Formula & Symmetry & Theory & Result \\
\hline
GaZnAcCa & No. 216 & r²SCAN & bare plasma frequency ω$_{pl}$ 3.77 eV; RMS Fermi velocity 6.44 ×10⁵ m/s; ρλ 24.1 ×10⁻¹⁶ Ω m² \\
InRh$_{4}$Ti$_{3}$ & No. 51 & r²SCAN & bare plasma frequency ω$_{pl}$ 2.83 eV; RMS Fermi velocity 2.39 ×10⁵ m/s; ρλ 15.7 ×10⁻¹⁶ Ω m²; ħω_p,min 1.72 eV; maximum Drude plasma frequency 3.35 eV; product of bulk resistivity and mean free path (ρ$_{0λ}$) along the optimal axis 11.3 ×10⁻¹⁶ Ω m² \\
Cu$_{6}$ScSi$_{2}$ & No. 123 & r²SCAN & bare plasma frequency ω$_{pl}$ 5.65 eV; RMS Fermi velocity 6.93 ×10⁵ m/s; ρλ 11.2 ×10⁻¹⁶ Ω m²; ħω_p,min 5.49 eV; maximum Drude plasma frequency 5.96 eV; product of bulk resistivity and mean free path (ρ$_{0λ}$) along the optimal axis 10.4 ×10⁻¹⁶ Ω m² \\
SnAu$_{8}$Sb$_{2}$ & No. 2 & r²SCAN & bare plasma frequency ω$_{pl}$ 5.11 eV; RMS Fermi velocity 7.56 ×10⁵ m/s; ρλ 15.2 ×10⁻¹⁶ Ω m²; ħω_p,min 4.55 eV; maximum Drude plasma frequency 5.63 eV; product of bulk resistivity and mean free path (ρ$_{0λ}$) along the optimal axis 12.7 ×10⁻¹⁶ Ω m² \\
Fe$_{2}$DySiC & No. 63 & r²SCAN & bare plasma frequency ω$_{pl}$ 2.22 eV; RMS Fermi velocity 2.75 ×10⁵ m/s; ρλ 30.1 ×10⁻¹⁶ Ω m²; ħω_p,min 1.82 eV; maximum Drude plasma frequency 2.45 eV; product of bulk resistivity and mean free path (ρ$_{0λ}$) along the optimal axis 26.1 ×10⁻¹⁶ Ω m² \\
Sc$_{6}$Sb$_{5}$Te & No. 12 & r2SCAN+rVV10 & bare plasma frequency ω$_{pl}$ 3.07 eV; RMS Fermi velocity 6.24 ×10⁵ m/s; ρλ 33.3 ×10⁻¹⁶ Ω m²; ħω_p,min 3.02 eV; maximum Drude plasma frequency 3.14 eV; product of bulk resistivity and mean free path (ρ$_{0λ}$) along the optimal axis 31.1 ×10⁻¹⁶ Ω m² \\
Ir$_{2}$Rh$_{3}$Mn$_{2}$ & No. 12 & r²SCAN & bare plasma frequency ω$_{pl}$ 3.25 eV; RMS Fermi velocity 2.54 ×10⁵ m/s; ρλ 13.0 ×10⁻¹⁶ Ω m²; ħω_p,min 2.65 eV; maximum Drude plasma frequency 3.52 eV; product of bulk resistivity and mean free path (ρ$_{0λ}$) along the optimal axis 10.9 ×10⁻¹⁶ Ω m² \\
Al$_{5}$IrRhLa & No. 44 & r²SCAN & bare plasma frequency ω$_{pl}$ 4.73 eV; RMS Fermi velocity 6.15 ×10⁵ m/s; ρλ 14.3 ×10⁻¹⁶ Ω m²; ħω_p,min 3.62 eV; maximum Drude plasma frequency 5.43 eV; product of bulk resistivity and mean free path (ρ$_{0λ}$) along the optimal axis 10.8 ×10⁻¹⁶ Ω m² \\
MnVAs & No. 129 & r²SCAN & bare plasma frequency ω$_{pl}$ 2.34 eV; RMS Fermi velocity 2.86 ×10⁵ m/s; ρλ 26.7 ×10⁻¹⁶ Ω m²; ħω_p,min 1.99 eV; maximum Drude plasma frequency 2.50 eV; product of bulk resistivity and mean free path (ρ$_{0λ}$) along the optimal axis 24.0 ×10⁻¹⁶ Ω m² \\
Ba2Ag4In3Sn & P-4m2 & r²SCAN & bare plasma frequency ω$_{pl}$ 4.04 eV; RMS Fermi velocity 5.57 ×10⁵ m/s; ρλ 18.2 ×10⁻¹⁶ Ω m²; ħω_p,min 1.70 eV; maximum Drude plasma frequency 4.80 eV; product of bulk resistivity and mean free path (ρ$_{0λ}$) along the optimal axis 13.0 ×10⁻¹⁶ Ω m² \\
Ba$_{2}$SbO$_{5}$ & No. 62 & r²SCAN & bare plasma frequency ω$_{pl}$ 0.90 eV; RMS Fermi velocity 1.01 ×10⁵ m/s; ρλ 68.5 ×10⁻¹⁶ Ω m²; ħω_p,min 0.62 eV; maximum Drude plasma frequency 1.09 eV; product of bulk resistivity and mean free path (ρ$_{0λ}$) along the optimal axis 50.9 ×10⁻¹⁶ Ω m² \\
NiTiH$_{3}$ & No. 63 & r²SCAN & bare plasma frequency ω$_{pl}$ 3.55 eV; RMS Fermi velocity 3.19 ×10⁵ m/s; ρλ 13.4 ×10⁻¹⁶ Ω m²; ħω_p,min 3.22 eV; maximum Drude plasma frequency 3.78 eV; product of bulk resistivity and mean free path (ρ$_{0λ}$) along the optimal axis 12.5 ×10⁻¹⁶ Ω m² \\
Ti$_{2}$Ba$_{2}$O$_{5}$ & No. 47 & r2SCAN+U & bare plasma frequency ω$_{pl}$ 2.21 eV; RMS Fermi velocity 4.45 ×10⁵ m/s; ρλ 49.5 ×10⁻¹⁶ Ω m²; ħω_p,min 1.08 eV; maximum Drude plasma frequency 3.15 eV; product of bulk resistivity and mean free path (ρ$_{0λ}$) along the optimal axis 29.8 ×10⁻¹⁶ Ω m² \\
CsPb2F7 & Cmmm & r²SCAN & bare plasma frequency ω$_{pl}$ 2.43 eV; RMS Fermi velocity 4.27 ×10⁵ m/s; ρλ 37.4 ×10⁻¹⁶ Ω m²; ħω_p,min 1.60 eV; maximum Drude plasma frequency 3.33 eV; product of bulk resistivity and mean free path (ρ$_{0λ}$) along the optimal axis 21.8 ×10⁻¹⁶ Ω m² \\
Sc4MnGa3 & R-3m & r²SCAN & bare plasma frequency ω$_{pl}$ 3.71 eV; RMS Fermi velocity 3.83 ×10⁵ m/s; ρλ 16.2 ×10⁻¹⁶ Ω m²; ħω_p,min 3.64 eV; maximum Drude plasma frequency 3.74 eV; product of bulk resistivity and mean free path (ρ$_{0λ}$) along the optimal axis 15.7 ×10⁻¹⁶ Ω m² \\
In$_{3}$Pt$_{12}$Zr & No. 123 & r²SCAN & bare plasma frequency ω$_{pl}$ 3.47 eV; RMS Fermi velocity 3.37 ×10⁵ m/s; ρλ 15.2 ×10⁻¹⁶ Ω m²; ħω_p,min 2.94 eV; maximum Drude plasma frequency 3.71 eV; product of bulk resistivity and mean free path (ρ$_{0λ}$) along the optimal axis 13.4 ×10⁻¹⁶ Ω m² \\
ZrV2Fe9 & R-3m & r²SCAN & bare plasma frequency ω$_{pl}$ 2.75 eV; RMS Fermi velocity 2.87 ×10⁵ m/s; ρλ 22.4 ×10⁻¹⁶ Ω m²; ħω_p,min 2.67 eV; maximum Drude plasma frequency 2.91 eV; product of bulk resistivity and mean free path (ρ$_{0λ}$) along the optimal axis 19.7 ×10⁻¹⁶ Ω m² \\
NiTeSe2 & R-3m & r²SCAN & bare plasma frequency ω$_{pl}$ 4.01 eV; RMS Fermi velocity 5.21 ×10⁵ m/s; ρλ 16.8 ×10⁻¹⁶ Ω m²; ħω_p,min 2.12 eV; maximum Drude plasma frequency 4.68 eV; product of bulk resistivity and mean free path (ρ$_{0λ}$) along the optimal axis 12.6 ×10⁻¹⁶ Ω m² \\
BiSc$_{4}$SbN & No. 63 & r²SCAN & bare plasma frequency ω$_{pl}$ 2.74 eV; RMS Fermi velocity 2.96 ×10⁵ m/s; ρλ 21.6 ×10⁻¹⁶ Ω m²; ħω_p,min 2.08 eV; maximum Drude plasma frequency 3.05 eV; product of bulk resistivity and mean free path (ρ$_{0λ}$) along the optimal axis 18.2 ×10⁻¹⁶ Ω m² \\
AlGa$_{2}$Rh & No. 63 & r²SCAN & bare plasma frequency ω$_{pl}$ 4.53 eV; RMS Fermi velocity 6.58 ×10⁵ m/s; ρλ 16.9 ×10⁻¹⁶ Ω m²; ħω_p,min 3.71 eV; maximum Drude plasma frequency 4.94 eV; product of bulk resistivity and mean free path (ρ$_{0λ}$) along the optimal axis 14.9 ×10⁻¹⁶ Ω m² \\
Sr2Pt4SbAs3 & P-4m2 & r²SCAN & bare plasma frequency ω$_{pl}$ 3.85 eV; RMS Fermi velocity 4.82 ×10⁵ m/s; ρλ 18.8 ×10⁻¹⁶ Ω m²; ħω_p,min 2.63 eV; maximum Drude plasma frequency 4.33 eV; product of bulk resistivity and mean free path (ρ$_{0λ}$) along the optimal axis 14.9 ×10⁻¹⁶ Ω m² \\
NbVNiIr & Pmmm & r²SCAN & bare plasma frequency ω$_{pl}$ 5.00 eV; RMS Fermi velocity 4.45 ×10⁵ m/s; ρλ 9.39 ×10⁻¹⁶ Ω m²; ħω_p,min 4.30 eV; maximum Drude plasma frequency 5.72 eV; product of bulk resistivity and mean free path (ρ$_{0λ}$) along the optimal axis 7.79 ×10⁻¹⁶ Ω m² \\
MgPd3Zn2 & P4/mmm & r²SCAN & bare plasma frequency ω$_{pl}$ 6.78 eV; RMS Fermi velocity 10.9 ×10⁵ m/s; ρλ 12.4 ×10⁻¹⁶ Ω m²; ħω_p,min 6.24 eV; maximum Drude plasma frequency 7.75 eV; product of bulk resistivity and mean free path (ρ$_{0λ}$) along the optimal axis 10.0 ×10⁻¹⁶ Ω m² \\
InZn$_{3}$Pd$_{2}$ & No. 191 & r²SCAN & bare plasma frequency ω$_{pl}$ 6.88 eV; RMS Fermi velocity 8.79 ×10⁵ m/s; ρλ 9.83 ×10⁻¹⁶ Ω m²; ħω_p,min 6.23 eV; maximum Drude plasma frequency 8.03 eV; product of bulk resistivity and mean free path (ρ$_{0λ}$) along the optimal axis 7.97 ×10⁻¹⁶ Ω m² \\
NaNbB4 & P6/mmm & r²SCAN & bare plasma frequency ω$_{pl}$ 2.90 eV; RMS Fermi velocity 7.06 ×10⁵ m/s; ρλ 43.6 ×10⁻¹⁶ Ω m²; ħω_p,min 1.11 eV; maximum Drude plasma frequency 3.46 eV; product of bulk resistivity and mean free path (ρ$_{0λ}$) along the optimal axis 31.2 ×10⁻¹⁶ Ω m² \\
Pd$_{6}$Y$_{2}$Si & No. 225 & r²SCAN & bare plasma frequency ω$_{pl}$ 2.76 eV; RMS Fermi velocity 3.55 ×10⁵ m/s; ρλ 30.0 ×10⁻¹⁶ Ω m² \\
Sn$_{3}$AlBa$_{4}$ & No. 25 & r²SCAN & bare plasma frequency ω$_{pl}$ 1.68 eV; RMS Fermi velocity 3.26 ×10⁵ m/s; ρλ 69.6 ×10⁻¹⁶ Ω m²; ħω_p,min 0.38 eV; maximum Drude plasma frequency 2.12 eV; product of bulk resistivity and mean free path (ρ$_{0λ}$) along the optimal axis 44.9 ×10⁻¹⁶ Ω m² \\
CuPt$_{2}$Ni$_{9}$ & No. 123 & r²SCAN & bare plasma frequency ω$_{pl}$ 5.58 eV; RMS Fermi velocity 3.63 ×10⁵ m/s; ρλ 7.73 ×10⁻¹⁶ Ω m²; ħω_p,min 5.57 eV; maximum Drude plasma frequency 5.58 eV; product of bulk resistivity and mean free path (ρ$_{0λ}$) along the optimal axis 7.60 ×10⁻¹⁶ Ω m² \\
Ga$_{4}$In$_{7}$ & No. 187 & r²SCAN & bare plasma frequency ω$_{pl}$ 5.94 eV; RMS Fermi velocity 8.68 ×10⁵ m/s; ρλ 13.1 ×10⁻¹⁶ Ω m²; ħω_p,min 5.80 eV; maximum Drude plasma frequency 6.19 eV; product of bulk resistivity and mean free path (ρ$_{0λ}$) along the optimal axis 11.7 ×10⁻¹⁶ Ω m² \\
La$_{2}$C$_{2}$Cl & No. 15 & r²SCAN & bare plasma frequency ω$_{pl}$ 2.83 eV; RMS Fermi velocity 5.15 ×10⁵ m/s; ρλ 39.6 ×10⁻¹⁶ Ω m²; ħω_p,min 0.48 eV; maximum Drude plasma frequency 4.35 eV; product of bulk resistivity and mean free path (ρ$_{0λ}$) along the optimal axis 19.0 ×10⁻¹⁶ Ω m² \\
LuPtGa & Pnma & r²SCAN & bare plasma frequency ω$_{pl}$ 4.51 eV; RMS Fermi velocity 5.70 ×10⁵ m/s; ρλ 14.5 ×10⁻¹⁶ Ω m²; ħω_p,min 3.72 eV; maximum Drude plasma frequency 5.07 eV; product of bulk resistivity and mean free path (ρ$_{0λ}$) along the optimal axis 11.2 ×10⁻¹⁶ Ω m² \\
ordered BaIn$_{0.5}$Ga$_{0.5}$ & No. 38 & r²SCAN & bare plasma frequency ω$_{pl}$ 1.63 eV; RMS Fermi velocity 2.17 ×10⁵ m/s; ρλ 43.2 ×10⁻¹⁶ Ω m²; ħω_p,min 1.27 eV; maximum Drude plasma frequency 1.98 eV; product of bulk resistivity and mean free path (ρ$_{0λ}$) along the optimal axis 30.7 ×10⁻¹⁶ Ω m² \\